We ran PBE on a substitutional S impurity at the B site in AlB2-type yttrium diboride (1 in 16) (remark: doubtful: it includes the strain energy of another functional's geometry) and found that its substitution energy is -0.69 eV. We ran HSE06@PBE on a sheet of PbBr2 in Cmce (3 layers) and found that its E_vac − E_CBM is 4.03 eV. We ran HSE06@PBE on a substitutional N impurity at the O site (site 2 of 3) in Zr₃GeO₈ in Cmmm, no. 65 (1 in 16) and found that its computed E_gap (HOMO-LUMO) is 2.508 eV, its M_tot per cell is 1 Bohr magnetons and its maximum spin magnetic moment on a single atom is 0.283 Bohr magnetons. When the (100) surface of TaSiAs in P4/nmm, no. 129 (8.7 Å film) is calculated with PBEsol, the DOS within ~0.2 eV of E_F is 0.477 states/eV per atom. We ran PBE+D3(BJ) on Ga₃In₉Se₉Te₂S in P31m, no. 157 and found that its ΔE_mix vs. P3m1 In₃GaSe₃S and P3m1 In₃GaSe₃Te is -4.360 meV atom⁻¹. We ran PBE on a neutral Si vacancy (site 2 of 2) in Ti₃NbSi₄ in Pmmm, no. 47 (under -1.2% of biaxial strain in the (001) plane (on the ordered crystal's own axes), 32-atom cell, from the pure elements) (remark: doubtful: it includes the strain energy of another functional's geometry) and found that its defect formation enthalpy ΔH_f is 1.78 eV. We ran HSE06 on SnGe₅Se₂Te₄ in Cm, no. 8 and found that its computed largest gap near E_F is 0.485 eV and its computed E_gap (HOMO-LUMO) is 0.485 eV. We ran PBE on VTa₂C₃ in P3̄m1, no. 164 and found that its wavenumber of the lowest-lying optical phonon at the Brillouin zone centre (negative if imaginary) is 99.45 cm⁻¹. When a neutral Si vacancy (site 3 of 4) in TaTiSi₄ in Amm2, no. 38 (30-atom cell) is calculated with PBEsol, the DOS within ~0.4 eV of E_F is 0.307 states/eV per atom. We ran LAK on TiNb₂C₃ in P3̄m1, no. 164 and found that its DOS within ~0.4 eV of E_F is 0.324 states/eV per atom. We ran HSEsol on the (0001) surface of PbMgLi₂ in P6₃/mmc, no. 194 (8.6 Å film) (remark: doubtful: the k-mesh, or the interpolation on it, may be too coarse) and found that its E_vac − E_F is 3.21 eV. When the (100) surface of epsilon-Ag3Sn in Pmmn (11.9 Å film) is calculated with PBEsol, the specific surface energy is 0.77 J/m². When a substitutional B impurity at the Cd site in CdMg₄O₅ in I4/m, no. 87 (1 in 4) is calculated with PET-OMat-S (machine-learned potential), the substitution energy is -0.18 eV. When the (010) surface of TaTiGe₂ in Amm2, no. 38 (7.5 Å film) is calculated with LDA, the specific surface energy is 1.94 J/m². When a substitutional Nb impurity at the W site in MoWTe₄ in P3̄m1, no. 164 (1 in 6) is calculated with rev-vdW-DF2, the length of lattice vector a is 3.549 angstrom, the lattice constant c is 28.05 angstrom, the doped-site bond distance d_avg, averaged over the 6 nearest neighbours is 2.775 angstrom and the relative change in volume per atom is 0.307 %. When a neutral Si vacancy in hexagonal WSi2 in P6222 (27-atom cell) is calculated with PBE, the average outward movement of the atoms coordinating the defect site is -0.041 angstrom and the largest displacement magnitude among host-lattice atoms is 0.193 angstrom. When Zn4SiGe3N8 in P1 is calculated with PBE+D3(BJ), the orientationally averaged effective hole mass (harmonic average) is 0.664 m_e. When the (101) surface of IrZr₂ in I4/mcm, no. 140 (8.5 Å film) is calculated with PBEsol, the DOS within ~0.2 eV of E_F is 1.078 states/eV per atom. When Y2PBrCl2 in Pmmm is calculated with MACE-MPA-0 (machine-learned potential), the volume is 28.6 Å³/atom. When the (100) surface of Nb₂S₅ in C2, no. 5 (15.6 Å film) is calculated with r²SCAN, the valence band maximum below the vacuum level is 6.53 eV. We ran PBEsol on a substitutional C impurity at the N site (site 3 of 8) in GeSi₅N₈ in Pm, no. 6 (1 in 16) and found that its M_tot per cell is 1 Bohr magnetons and its maximum spin magnetic moment on a single atom is 0.373 Bohr magnetons. We ran PBEsol on calcium iridate in Cmcm, no. 63 (remark: doubtful) and found that its spin polarization P close to the Fermi level is -7.94 % and its maximum spin magnetic moment on a single atom is 0.267 Bohr magnetons. We ran PBE+D3(BJ) on a free-standing 2D crystal of Bi₂SSe₂ in R3̄m, no. 166 (2 layers) and found that its E_vac − E_CBM is 5.06 eV. When HfZrCa₂O₆ in R3m, no. 160 is calculated with PBE, the average electron effective mass is 0.48 m_e.